Relaxed structures from a DFT study of interstitial C near the interface of SiO2 on the polar faces of 4H-SiC (model 3)

They can include metastable forms and reference structures, such as a clean host or a free molecule. Learned potentials proposed many of the starting structures, and made any amorphous part.

A periodic cell (C92H8O62Si119, charge +2), relaxed in r2SCAN:
281
Lattice="11.0972 0 0 -0.4268 11.089 0 -0.2774 0.1456 26.3739" pbc="T T T"
C 7.962 0.753 0.523
C 7.131 3.747 0.637
C 4.12 4.484 0.584
C 3.268 7.467 0.56
C 5.489 9.632 0.621
C -0.344 11.076 0.616
C 5.027 1.515 0.685
C 1.969 2.165 0.716
C 10.13 2.982 0.651
C 1.153 5.194 0.721
C 6.311 6.697 0.728
Si 9.758 1.158 0.785
C 9.301 5.943 0.769
C 0.345 8.137 0.752
C 8.508 8.967 0.778
C 2.422 10.394 0.818
Si 3.721 2.749 1.214
Si 2.867 5.728 1.239
Si 6.739 2.024 1.259
Si 0.734 3.471 1.295
Si 8.836 4.22 1.279
Si 5.844 4.971 1.271
Si -0.1 6.429 1.341
Si 8.027 7.185 1.307
Si 5.002 7.925 1.257
Si 2.035 8.638 1.347
Si 10.239 9.401 1.337
Si 7.148 10.155 1.292
Si 4.193 10.873 1.261
Si 1.621 0.536 1.569
C 9.631 0.799 2.65
C 3.726 2.76 3.148
C 6.749 2.021 3.176
C 0.778 3.531 3.204
C 8.858 4.278 3.192
C 5.861 4.979 3.171
C 2.892 5.742 3.155
C -0.083 6.449 3.228
C 8.017 7.225 3.2
C 5 7.936 3.164
C 2.042 8.672 3.239
C 10.209 9.378 3.235
C 7.123 10.137 3.187
C 4.18 10.887 3.179
C 1.608 0.548 3.377
C 9.839 1.696 3.517
Si 6.3 0.3 3.848
Si 5.427 3.263 3.809
Si 2.498 4.033 3.823
Si 7.561 5.51 3.827
Si 4.586 6.217 3.819
Si 6.694 8.403 3.831
Si 3.365 1.042 3.872
Si 10.579 4.752 3.866
Si 1.62 6.95 3.864
Si 9.737 7.653 3.867
Si 3.746 9.167 3.85
Si 0.78 9.882 3.943
Si 8.819 10.399 3.872
Si 0.546 1.902 4.036
Si 8.293 2.704 3.96
C 6.307 0.302 5.732
C 5.444 3.26 5.707
C 2.471 4.011 5.724
C 7.581 5.487 5.721
C 4.593 6.222 5.713
C 6.725 8.435 5.721
C 3.745 9.176 5.742
C 8.876 10.656 5.716
C 3.336 1.046 5.758
C 0.365 1.805 5.846
C 8.415 2.543 5.79
C 10.578 4.742 5.753
C 1.617 6.956 5.753
C 9.726 7.699 5.753
C 0.768 9.909 5.808
Si 1.642 0.541 6.445
Si 9.721 1.297 6.389
Si 6.699 2.025 6.387
Si 3.745 2.778 6.376
Si 0.779 3.55 6.429
Si 8.869 4.281 6.394
Si 5.867 4.992 6.354
Si 2.898 5.733 6.382
Si -0.085 6.475 6.399
Si 8.011 7.21 6.373
Si 5.017 7.939 6.374
Si 2.051 8.67 6.416
Si 10.16 9.413 6.416
Si 7.148 10.152 6.374
Si 4.176 10.892 6.388
C 9.721 1.282 8.248
C 6.718 2.022 8.245
C 3.737 2.776 8.248
C 5.867 4.99 8.23
C 8.018 7.209 8.246
C 7.166 10.146 8.247
C 1.617 0.555 8.313
C 0.77 3.526 8.292
C 8.876 4.261 8.252
C 2.889 5.73 8.264
C -0.085 6.482 8.278
C 5.016 7.938 8.253
C 2.041 8.679 8.295
C 10.148 9.427 8.293
C 4.168 10.895 8.261
Si 10.995 0.06 8.945
Si 8.011 0.786 8.875
Si 5.002 1.538 8.891
Si 2.049 2.288 8.94
Si 10.151 3.011 8.891
Si 7.155 3.761 8.853
Si 4.157 4.494 8.9
Si 1.188 5.253 8.935
Si 9.305 5.992 8.9
Si 6.312 6.717 8.878
Si 3.313 7.443 8.934
Si 8.448 8.919 8.93
Si 5.449 9.66 8.892
Si 2.468 10.4 8.937
Si 0.336 8.202 8.957
C 8.005 0.773 10.737
C 7.162 3.759 10.705
C 6.32 6.719 10.748
C -0.113 0.069 10.843
C 4.994 1.538 10.763
C 2.048 2.294 10.834
C 10.149 2.996 10.758
C 4.148 4.493 10.785
C 1.179 5.25 10.821
C 9.32 5.99 10.774
C 3.302 7.438 10.834
C 8.458 8.91 10.833
C 5.447 9.654 10.769
C 2.459 10.409 10.818
C 0.338 8.216 10.867
Si 6.723 2.026 11.298
Si 8.88 4.252 11.325
Si 5.875 4.991 11.323
Si 9.668 1.296 11.443
Si 0.742 3.522 11.428
Si 5.026 7.923 11.405
Si 7.157 10.141 11.4
Si 4.174 10.894 11.407
Si 1.609 0.563 11.454
Si 3.763 2.785 11.488
Si 2.876 5.708 11.493
Si -0.085 6.486 11.482
Si 8.024 7.164 11.453
Si 2.053 8.701 11.508
Si 10.151 9.442 11.529
C 6.718 2.004 13.103
C 8.905 4.261 13.139
C 5.858 4.995 13.134
C 1.607 0.596 13.328
C 0.71 3.526 13.3
C 5.029 7.889 13.272
C 7.141 10.116 13.267
C 4.192 10.889 13.281
C 9.614 1.306 13.359
C 2.867 5.684 13.443
C -0.062 6.495 13.392
C 8.028 7.118 13.372
C 2.081 8.729 13.434
C 3.794 2.789 13.457
C 10.155 9.467 13.482
Si 6.324 0.338 13.783
Si 3.362 1.03 13.931
Si 0.241 1.802 13.856
Si 8.285 2.661 13.874
Si 5.65 3.308 13.906
Si 10.513 4.765 13.898
Si 7.538 5.272 13.897
Si 4.634 6.147 13.88
Si 6.74 8.359 13.86
Si 1.652 7.004 14.048
Si 9.716 7.691 14.03
Si 3.855 9.168 13.977
Si 8.779 10.667 14.01
Si 2.389 3.922 14.058
Si 0.807 10 14.079
C 7.166 3.736 15.121
O 6.444 0.555 15.395
O 3.423 0.845 15.55
O 0.092 1.872 15.465
O 10.198 4.823 15.521
O 4.852 5.941 15.488
H 9.701 7.662 15.512
O 6.698 8.256 15.482
O 4.222 9.151 15.605
O 8.456 10.677 15.639
O 2.049 3.643 15.685
O 1.776 7.207 15.679
O 1.009 10.25 15.72
H 7.172 3.731 16.206
Si 1.014 2.652 16.537
Si 5.541 8.748 16.51
Si 7.107 11.101 16.462
Si 2.397 0.17 16.606
Si 10.501 4.88 17.109
Si 4.698 6.047 17.088
Si 1.855 6.756 17.234
O 1.707 1.45 17.349
O 6.295 9.954 17.291
O 7.908 1.209 17.458
O 0.002 3.433 17.525
O 0.567 5.887 17.493
O 3.162 5.862 17.493
O 5.193 7.537 17.519
O 5.504 4.867 17.817
O 2.718 10.521 17.817
O 9.302 5.478 18.024
O 1.821 7.852 18.421
Si 7.591 1.663 18.953
O 7.021 3.169 19.016
Si 5.71 4.091 19.217
Si 9.61 6.259 19.439
O 10.489 7.638 19.421
Si 2.567 10.516 19.428
O 4.45 3.16 19.632
O 6.534 0.66 19.683
Si 0.889 8.213 19.709
O 8.988 1.611 19.775
O 1.14 9.822 19.841
O 3.817 9.595 19.92
O 8.163 6.66 20.014
O 3.06 0.918 20.075
O 5.971 5.189 20.375
O 10.406 5.16 20.352
O 5.86 7.847 20.504
Si 3.846 2.158 20.762
Si 6.758 6.537 20.785
Si 4.76 8.909 21.033
O 1.333 7.605 21.162
Si 6.275 0.569 21.289
Si 9.036 1.69 21.375
O 5.036 1.527 21.672
O 2.925 3.015 21.776
O 9.37 3.187 21.843
Si 10.342 4.476 21.808
O 5.57 10.131 21.752
O 10.139 0.679 21.985
O 7.611 1.18 21.992
O 3.798 8.101 22.048
O 2.774 5.67 22.085
Si 2.448 7.249 22.271
O 0.675 4.096 22.434
O 7.106 6.399 22.374
Si 2.275 4.224 22.608
O 9.655 5.55 22.787
O 8.752 9.632 23.23
Si 8.263 6 23.409
Si 9.513 11.052 23.399
O 1.991 7.557 23.847
O -0.102 11.01 24.057
O 2.675 4.178 24.207
O 8.68 7.272 24.308
Si 8.069 8.731 24.385
O 9.027 0.8 24.461
O 7.759 4.935 24.501
O 6.462 8.622 24.505
O 7.141 2.446 24.568
O 5.258 4.105 24.589
O 3.941 9.08 24.645
O 5.877 11.097 24.554
O 4.083 6.388 24.747
Si 7.513 0.977 25.036
Si 3.152 7.702 25.009
Si 6.748 3.879 25.141
Si 3.898 4.806 25.075
Si 5.358 9.659 25.122
Si 0.921 0.359 25.469
O 1.402 1.945 25.666
O 1.824 10.523 25.748
O 8.555 9.429 25.762
H 9.919 3.324 25.941
H 4.753 1.648 25.959
H 0.827 5.343 25.995
H 6.054 6.841 26.006
H 0.081 8.28 26.028
H 9.058 6.115 26.053

A periodic cell (C92H8O62Si119, charge +2), relaxed in r2SCAN:
281
Lattice="11.0972 0 0 -0.4268 11.089 0 -0.2774 0.1456 26.3739" pbc="T T T"
C 10.184 3.113 0.5
C 0.111 0.011 0.602
C 8.072 0.804 0.595
C 7.151 3.771 0.641
C 4.142 4.504 0.582
C 3.299 7.498 0.563
C 5.541 9.66 0.641
Si 9.883 1.304 0.742
C 5.062 1.529 0.676
C 1.993 2.185 0.695
C 1.188 5.258 0.698
C 6.329 6.716 0.736
C 9.315 5.979 0.775
C 0.353 8.181 0.773
C 8.529 8.986 0.787
C 2.46 10.406 0.797
Si 3.747 2.764 1.202
Si 0.77 3.533 1.233
Si 2.897 5.76 1.234
Si 6.771 2.043 1.265
Si 8.86 4.249 1.259
Si 5.862 4.989 1.274
Si -0.086 6.466 1.342
Si 8.04 7.21 1.317
Si 5.03 7.951 1.267
Si 2.052 8.659 1.348
Si 7.205 10.192 1.323
Si 4.226 10.886 1.254
Si 10.239 9.448 1.358
Si 1.663 0.543 1.54
C 10.176 1.456 2.621
C 3.723 2.766 3.137
C 6.702 2.019 3.175
C 0.779 3.552 3.16
C 8.867 4.219 3.182
C 5.867 4.984 3.172
C 2.898 5.751 3.151
C -0.088 6.46 3.228
C 8.023 7.22 3.209
C 5.004 7.942 3.171
C 2.038 8.675 3.239
C 7.137 10.141 3.214
C 4.183 10.884 3.174
C 1.653 0.528 3.346
C 10.174 9.439 3.259
C 9.346 1.146 3.518
Si 5.412 3.274 3.809
Si 2.495 4.039 3.808
Si 7.576 5.49 3.821
Si 4.591 6.222 3.82
Si 6.698 8.4 3.84
Si 6.29 0.289 3.854
Si 3.383 1.045 3.865
Si 0.557 1.881 3.905
Si 10.571 4.747 3.852
Si 1.618 6.952 3.861
Si 9.736 7.679 3.868
Si 3.742 9.167 3.852
Si 0.771 9.883 3.94
Si 8.252 2.651 3.958
Si 8.789 10.421 3.997
C 6.3 0.293 5.74
C 3.325 1.043 5.749
C 0.313 1.788 5.737
C 5.434 3.256 5.706
C 2.457 4.001 5.708
C 10.569 4.738 5.74
C 7.579 5.477 5.717
C 4.586 6.215 5.714
C 1.612 6.952 5.75
C 6.715 8.423 5.731
C 3.739 9.172 5.743
C 8.408 2.537 5.787
C 9.722 7.691 5.757
C 0.756 9.9 5.806
C 8.855 10.607 5.821
Si 1.616 0.541 6.408
Si 9.703 1.28 6.389
Si 6.689 2.019 6.386
Si 3.734 2.774 6.369
Si 0.757 3.528 6.388
Si 8.864 4.272 6.391
Si 5.863 4.986 6.352
Si 2.888 5.724 6.376
Si -0.09 6.465 6.394
Si 8.006 7.2 6.374
Si 5.007 7.93 6.378
Si 2.043 8.666 6.414
Si 7.125 10.13 6.411
Si 4.164 10.888 6.389
Si 10.158 9.389 6.45
C 9.715 1.279 8.248
C 6.71 2.017 8.244
C 3.728 2.77 8.242
C 8.87 4.254 8.249
C 5.861 4.984 8.229
C 8.011 7.202 8.249
C 1.599 0.555 8.287
C 0.758 3.508 8.262
C 2.88 5.721 8.258
C -0.092 6.472 8.275
C 5.006 7.93 8.257
C 2.032 8.672 8.294
C 10.146 9.411 8.316
C 7.146 10.135 8.274
C 4.156 10.89 8.261
Si 10.987 0.054 8.944
Si 8.002 0.779 8.877
Si 4.992 1.533 8.889
Si 2.038 2.281 8.927
Si 10.144 3.004 8.886
Si 7.15 3.755 8.851
Si 4.15 4.487 8.895
Si 1.179 5.237 8.921
Si 9.299 5.984 8.9
Si 6.304 6.711 8.879
Si 3.303 7.435 8.932
Si 8.439 8.909 8.941
Si 5.432 9.652 8.904
Si 2.453 10.398 8.926
Si 0.332 8.189 8.966
C 7.999 0.769 10.739
C 7.155 3.754 10.704
C 6.313 6.713 10.75
C 10.978 0.064 10.843
C 4.987 1.533 10.761
C 2.039 2.287 10.825
C 10.143 2.991 10.755
C 4.141 4.487 10.781
C 1.171 5.239 10.812
C 9.313 5.984 10.774
C 3.293 7.431 10.833
C 8.45 8.903 10.841
C 5.434 9.648 10.777
C 2.447 10.405 10.811
C 0.333 8.207 10.873
Si 6.715 2.021 11.298
Si 8.874 4.246 11.324
Si 5.868 4.985 11.322
Si 9.662 1.292 11.443
Si 0.735 3.514 11.424
Si 5.017 7.916 11.407
Si 7.148 10.136 11.403
Si 4.163 10.89 11.406
Si 1.601 0.559 11.452
Si 3.755 2.779 11.482
Si 2.867 5.7 11.488
Si -0.09 6.476 11.481
Si 8.017 7.157 11.456
Si 2.046 8.696 11.507
Si 10.145 9.436 11.532
C 6.71 1.999 13.102
C 8.9 4.255 13.14
C 5.851 4.989 13.133
C 1.601 0.592 13.328
C 0.704 3.52 13.297
C 5.022 7.883 13.274
C 7.134 10.112 13.27
C 4.183 10.886 13.281
C 9.608 1.301 13.359
C 2.86 5.679 13.439
C -0.067 6.488 13.392
C 8.022 7.112 13.376
C 2.076 8.725 13.433
C 3.786 2.785 13.452
C 10.15 9.463 13.486
Si 6.316 0.335 13.785
Si 3.355 1.028 13.929
Si 0.235 1.798 13.856
Si 8.278 2.656 13.874
Si 5.642 3.303 13.904
Si 10.507 4.76 13.899
Si 7.531 5.267 13.897
Si 4.627 6.141 13.879
Si 6.733 8.354 13.862
Si 1.648 6.999 14.046
Si 9.711 7.685 14.032
Si 3.849 9.164 13.978
Si 8.772 10.663 14.012
Si 2.383 3.917 14.054
Si 0.803 9.996 14.081
C 7.158 3.731 15.12
O 6.438 0.556 15.397
O 3.419 0.85 15.549
O 0.086 1.87 15.465
O 10.196 4.822 15.523
O 4.849 5.937 15.486
H 9.699 7.655 15.513
O 6.692 8.254 15.484
O 4.217 9.151 15.605
O 8.449 10.678 15.641
O 2.044 3.639 15.682
O 1.779 7.203 15.677
O 1.013 10.247 15.721
H 7.164 3.725 16.205
Si 1.01 2.65 16.537
Si 5.536 8.749 16.511
Si 7.101 11.103 16.465
Si 2.399 0.17 16.607
Si 10.502 4.883 17.11
Si 4.698 6.045 17.087
Si 1.859 6.755 17.234
O 1.703 1.448 17.349
O 6.289 9.955 17.293
O 7.904 1.21 17.462
O 0.001 3.435 17.525
O 0.569 5.889 17.493
O 3.162 5.856 17.493
O 5.187 7.537 17.519
O 5.51 4.869 17.815
O 2.73 10.531 17.818
O 9.309 5.486 18.029
O 1.834 7.855 18.418
Si 7.6 1.672 18.957
O 7.034 3.18 19.02
Si 5.723 4.104 19.219
Si 9.628 6.269 19.441
O 10.509 7.647 19.424
Si 2.587 10.528 19.431
O 4.466 3.176 19.643
O 6.544 0.673 19.694
Si 0.91 8.221 19.71
O 8.999 1.621 19.775
O 1.161 9.83 19.842
O 3.838 9.611 19.922
O 8.186 6.675 20.024
O 3.078 0.93 20.078
O 5.986 5.212 20.368
O 10.429 5.17 20.352
O 5.887 7.871 20.505
Si 3.861 2.171 20.77
Si 6.777 6.555 20.786
Si 4.783 8.928 21.037
O 1.357 7.617 21.164
Si 6.291 0.588 21.302
Si 9.053 1.704 21.376
O 5.05 1.544 21.684
O 2.936 3.027 21.782
O 9.392 3.199 21.843
Si 10.36 4.489 21.809
O 5.585 10.149 21.766
O 10.156 0.694 21.986
O 7.628 1.199 22
O 3.824 8.114 22.05
O 2.794 5.686 22.093
Si 2.472 7.266 22.275
O 0.691 4.116 22.446
O 7.118 6.414 22.376
Si 2.293 4.24 22.614
O 9.668 5.564 22.783
O 8.761 9.657 23.238
Si 8.278 6.016 23.409
Si 9.542 11.067 23.401
O 2.024 7.586 23.851
O -0.065 11.002 24.037
O 2.696 4.196 24.213
O 8.706 7.289 24.304
Si 8.088 8.745 24.389
O 9.088 0.829 24.483
O 7.777 4.948 24.499
O 6.482 8.622 24.504
O 7.181 2.451 24.608
O 5.281 4.113 24.588
O 5.959 11.11 24.607
O 4.11 6.408 24.748
O 3.983 9.108 24.661
Si 3.187 7.73 25.011
Si 7.588 0.995 25.095
Si 6.77 3.892 25.148
Si 3.924 4.825 25.074
Si 5.405 9.674 25.144
Si 0.953 0.346 25.453
O 1.449 1.931 25.651
O 1.853 10.503 25.73
H 9.948 3.529 25.808
O 8.559 9.448 25.768
H 4.785 1.657 25.95
H 0.861 5.433 25.973
H 6.07 6.861 26.013
H 0.068 8.333 26.048
H 9.066 6.147 26.058

A periodic cell (C92H8O62Si119, charge +4), relaxed in r2SCAN:
281
Lattice="11.0972 0 0 -0.4268 11.089 0 -0.2774 0.1456 26.3739" pbc="T T T"
C 7.939 0.817 0.519
C 3.245 7.484 0.545
C 4.971 1.541 0.646
C 7.1 3.782 0.616
C 4.097 4.509 0.57
C 5.416 9.655 0.562
C -0.005 0.069 0.724
C 1.927 2.186 0.723
C 10.09 3.026 0.672
C 1.124 5.208 0.735
C 6.299 6.729 0.716
C 9.277 5.981 0.765
C 0.307 8.171 0.77
C 8.466 9.012 0.791
C 2.364 10.414 0.811
Si 9.681 1.259 1.028
Si 7.062 10.217 1.146
Si 6.674 2.063 1.219
Si 3.68 2.778 1.192
Si 5.822 5.003 1.248
Si 2.842 5.74 1.226
Si 4.982 7.947 1.227
Si 4.135 10.9 1.217
Si 0.685 3.485 1.304
Si 8.804 4.261 1.262
Si -0.126 6.451 1.345
Si 8.012 7.223 1.301
Si 2.016 8.645 1.336
Si 10.21 9.453 1.365
Si 1.587 0.556 1.589
C 9.296 1.124 3.006
C 6.995 10.271 3.049
C 6.642 2.08 3.139
C 3.689 2.775 3.136
C 5.036 7.964 3.147
C 0.677 3.428 3.213
C 8.833 4.251 3.177
C 5.85 5.016 3.154
C 2.873 5.715 3.152
C -0.09 6.433 3.239
C 8.043 7.264 3.199
C 2.115 8.621 3.228
C 4.112 10.897 3.151
C 8.145 11.034 3.249
C 10.357 9.36 3.262
C 1.636 0.512 3.389
Si 6.166 0.399 3.795
Si 8.303 2.593 3.817
Si 5.386 3.314 3.785
Si 2.436 3.994 3.813
Si 7.561 5.513 3.81
Si 4.581 6.236 3.797
Si 6.734 8.46 3.801
Si 3.779 9.163 3.832
Si 3.342 1.071 3.866
Si 10.544 4.721 3.852
Si 1.624 6.923 3.856
Si 9.761 7.678 3.881
Si 0.922 9.823 3.932
Si 0.406 1.74 3.988
Si 9.558 10.669 4.2
C 6.323 0.307 5.685
C 8.458 2.513 5.704
C 5.452 3.275 5.692
C 2.473 4.01 5.718
C 10.585 4.741 5.746
C 7.593 5.494 5.71
C 4.606 6.236 5.702
C 6.757 8.46 5.699
C 3.768 9.182 5.733
C 3.352 1.054 5.755
C 0.36 1.797 5.827
C 1.631 6.954 5.752
C 9.751 7.705 5.774
C 0.805 9.901 5.814
C 8.973 10.659 5.905
Si 6.73 2.035 6.331
Si 8.878 4.263 6.349
Si 5.88 5.002 6.334
Si 7.181 10.165 6.348
Si 1.658 0.547 6.432
Si 9.75 1.33 6.446
Si 3.758 2.786 6.362
Si 0.784 3.543 6.402
Si 2.913 5.732 6.366
Si -0.067 6.465 6.392
Si 8.032 7.216 6.356
Si 5.043 7.951 6.352
Si 2.084 8.66 6.414
Si 4.194 10.897 6.37
Si 10.225 9.378 6.504
C 6.739 2.029 8.214
C 3.752 2.783 8.243
C 8.888 4.26 8.231
C 5.882 4.998 8.222
C 8.035 7.218 8.241
C 5.04 7.945 8.244
C 7.184 10.157 8.24
C 1.631 0.561 8.31
C 9.739 1.308 8.294
C 0.783 3.528 8.284
C 2.907 5.733 8.259
C -0.065 6.482 8.282
C 2.065 8.679 8.301
C 4.188 10.901 8.251
C 10.188 9.416 8.356
Si 7.174 3.764 8.832
Si 8.025 0.795 8.872
Si 5.024 1.543 8.87
Si 2.066 2.293 8.932
Si 10.17 3.029 8.9
Si 4.177 4.496 8.89
Si 1.21 5.25 8.927
Si 9.323 5.992 8.885
Si 6.333 6.721 8.868
Si 3.34 7.442 8.926
Si 8.466 8.923 8.933
Si 5.472 9.665 8.882
Si 2.489 10.404 8.928
Si -0.078 0.069 8.962
Si 0.371 8.189 8.981
C 8.015 0.78 10.74
C 7.174 3.767 10.693
C 6.336 6.728 10.745
C 5.008 1.548 10.752
C 2.061 2.303 10.834
C 10.164 3.01 10.77
C 4.161 4.502 10.781
C 1.194 5.256 10.821
C 9.335 5.999 10.771
C 3.318 7.445 10.832
C 8.471 8.918 10.841
C 5.46 9.661 10.765
C 2.472 10.419 10.815
C -0.098 0.08 10.859
C 0.359 8.218 10.888
Si 6.73 2.042 11.298
Si 8.882 4.27 11.327
Si 5.884 5.005 11.321
Si 0.752 3.537 11.439
Si 5.035 7.934 11.407
Si 7.161 10.153 11.408
Si 4.184 10.908 11.406
Si 1.621 0.579 11.465
Si 9.673 1.312 11.455
Si 3.775 2.798 11.489
Si 2.886 5.72 11.497
Si -0.072 6.493 11.496
Si 8.032 7.176 11.459
Si 2.068 8.714 11.517
Si 10.162 9.452 11.545
C 6.733 2.01 13.103
C 8.921 4.262 13.14
C 5.877 5 13.133
C 1.623 0.605 13.335
C 0.725 3.533 13.305
C 5.045 7.889 13.272
C 7.156 10.116 13.273
C 4.209 10.896 13.278
C 9.627 1.31 13.367
C 2.881 5.688 13.442
C -0.044 6.498 13.408
C 8.05 7.117 13.379
C 2.102 8.74 13.432
C 3.813 2.795 13.457
C 10.172 9.473 13.492
Si 6.332 0.348 13.801
Si 0.25 1.818 13.881
Si 8.281 2.683 13.901
Si 5.658 3.321 13.923
Si 10.517 4.775 13.927
Si 7.542 5.283 13.922
Si 4.642 6.155 13.901
Si 6.746 8.365 13.882
Si 3.372 1.04 13.95
Si 3.868 9.181 13.994
Si 8.783 10.676 14.039
Si 2.398 3.936 14.079
Si 1.67 7.023 14.069
Si 9.727 7.702 14.06
Si 0.82 10.015 14.102
C 7.167 3.756 15.136
O 6.462 0.571 15.402
O 0.098 1.895 15.481
O 10.163 4.802 15.528
O 4.864 5.934 15.495
H 9.709 7.671 15.538
O 6.705 8.248 15.495
O 3.44 0.848 15.558
O 4.246 9.168 15.604
O 2.063 3.651 15.689
O 1.824 7.252 15.679
O 1.021 10.267 15.727
O 8.46 10.684 15.654
H 7.169 3.749 16.221
Si 5.55 8.75 16.533
Si 7.114 11.116 16.491
Si 2.413 0.18 16.63
Si 1.025 2.67 16.563
Si 10.487 4.895 17.123
Si 4.692 6.041 17.106
Si 1.858 6.778 17.242
O 6.304 9.959 17.297
O 1.724 1.466 17.354
O 0.544 5.933 17.412
O 7.908 1.232 17.465
O 0.022 3.463 17.539
O 3.149 5.856 17.479
O 5.18 7.537 17.521
O 5.497 4.862 17.82
O 2.729 10.523 17.826
O 9.291 5.49 18.027
O 1.821 7.857 18.431
Si 7.586 1.679 18.97
O 7.01 3.181 19.019
Si 5.698 4.098 19.235
Si 9.592 6.275 19.45
O 10.48 7.647 19.4
Si 2.559 10.527 19.445
O 4.435 3.172 19.638
O 6.531 0.663 19.681
Si 0.872 8.228 19.712
O 8.988 1.636 19.775
O 1.123 9.836 19.827
O 3.805 9.606 19.929
O 8.145 6.679 20.011
O 3.044 0.933 20.072
O 10.393 5.172 20.348
O 5.957 5.208 20.377
O 5.843 7.863 20.495
Si 3.833 2.168 20.771
Si 6.742 6.558 20.789
Si 4.746 8.918 21.043
O 1.312 7.618 21.157
Si 6.267 0.576 21.291
Si 9.03 1.711 21.377
O 5.027 1.534 21.669
O 2.909 3.02 21.784
O 9.347 3.21 21.85
Si 10.324 4.494 21.811
O 5.556 10.139 21.764
O 10.135 0.697 21.978
O 7.603 1.191 21.985
O 3.781 8.102 22.048
O 2.754 5.677 22.075
Si 2.427 7.253 22.262
O 0.654 4.106 22.436
O 7.092 6.431 22.376
Si 2.253 4.233 22.604
O 9.645 5.587 22.776
O 8.726 9.646 23.224
Si 8.255 6.032 23.405
Si 9.48 11.07 23.386
O 1.959 7.56 23.837
O -0.161 11.02 24.093
O 2.647 4.2 24.208
O 8.661 7.296 24.321
O 8.996 0.824 24.433
Si 8.057 8.758 24.39
O 7.113 2.483 24.546
O 7.756 4.964 24.497
O 6.447 8.661 24.51
O 5.239 4.143 24.568
O 3.895 9.112 24.604
O 5.86 11.142 24.557
O 4.07 6.418 24.739
Si 7.509 1.027 25.023
Si 3.125 7.722 24.981
Si 6.728 3.916 25.115
Si 3.877 4.834 25.054
Si 5.314 9.695 25.063
Si 0.802 0.397 25.513
O 1.346 1.966 25.69
O 8.563 9.447 25.778
O 1.709 10.544 25.773
H 4.687 1.674 25.919
H 9.869 3.248 25.947
H 0.792 5.331 26.008
H 9.042 6.155 26.048
H 6.06 6.872 25.994
H 0.038 8.309 26.045
